First-principles data

## HfSiO4 in I41/amd, N on O's site, net spin 0 μB at charge +1 and 1 μB at charge 0
r²SCAN + one-dimensional multiphonon theory with HSE06 coupling results
remark: one charge is never the lowest (negative U); the same atoms are lower as another defect; the spin is unsure; a lower electronic state was found; one vibration describes it poorly; from an extrapolated curve; other routes probably dominate; such values missed their lab check badly, and real capture can be far faster
direct multiphonon capture cross-section at 300 K (electron capture at charge +1): 2.6e-15 cm²

## a Si dangling bond (backed by three C) near the interface of SiO2 on the polar faces of 4H-SiC, 0.8 Å into the 4H-SiC from interface 1, the Si face, (0001), of 4H-SiC against SiO2, total charge 0, reaction: among the atoms of Si-H + H2S, a step that breaks Si-H and S-H and forms Si-H, Si-S and O-H
r²SCAN+rVV10 results
remark: one path at one site in one model; not checked against measurements
energy of the initial state relative to the neutral passivated site alone and H2S in the gas: 0.35 eV
energy of the final state relative to the neutral passivated site alone and H2S in the gas: 1.31 eV

## wurtzite AlN in P6₃mc, Zr substitutional on Al next to a B substitutional on Al (ZrAl–BAl), charge 0, spin 1/2, about C1 symmetry, nucleus: Zr with 5 N at 2.08 to 2.77 Å, part of the defect and with the most spin
DD-PBE0 on HSE06 geometries results
net spin on the atom (in its Voronoi cell): 0.566 electrons

## HfZrO₄ in Cmmm, Er substitutional on Hf (ErHf)
HSE06 results
displacement of the Er atom from the lattice site (charge +1): 0.10 Å

## non-crystalline Ga-Zn oxide of metal composition Ga:Zn = 2:1, O atom (bonded to 2 Ga and 1 Zn; 3.32 Å from the defect) at an O vacancy holding two H (charge +2; as one H on metal and a hydroxyl; the missing O was bonded to 2 Ga and 2 Zn; nearest metals Ga at 1.7 Å, Ga at 2.3 Å, Zn at 2.4 Å, Zn at 2.5 Å and Ga at 3.5 Å)
LAK on r²SCAN geometries results
remark: such values missed their lab check; a learned potential made the glass
quadrupole coupling C_Q of ¹⁷O: 5.38 MHz

## SiF₃-NHSiH₃ cluster model of silicon nitride at the third transition state of Si–N cleavage by HF₂⁻(aq), 4 further explicit waters, etchant at 1 mol/L, associative path; at this point: Si-O forms
B3LYP-D4/C-PCM results
Si-N distance (bond to the leaving group): 1.900 Å
magnitude of the imaginary frequency: 74 cm-1
Si-O distance (forming bond): 3.185 Å
angle between the forming bond and the bond to the leaving group: 83 degrees

## bixbyite Y₂O₃, H at an interstitial site next to a vacant Y site (Hᵢ–Va_Y), charge -2, C1 symmetry, local vibrational mode: the 3rd highest of 3 found about its light atoms, a bend or wag of H across its bond to O
r²SCAN results
remark: its lab check passed, but had no case like this
isotope shift of the harmonic wavenumber (¹⁸O in place of ¹⁶O at a nearby O): -3.3 cm-1

## wurtzite ZnO in P63mc, Ag on Zn's site next to S on O's site, charge 0, spin 1/2, about C3v symmetry, nucleus: Zn with 4 O at 1.95 to 2.01 Å, 2.95 Å from the atom with the most spin, mean of 3 alike
HSE06 results
remark: the isotropic part lacks core polarization
principal ⁶⁷Zn hyperfine value (smallest in size): -2.90 MHz
principal ⁶⁷Zn hyperfine value (middle in size): -3.42 MHz
principal ⁶⁷Zn hyperfine value (largest in size): -3.81 MHz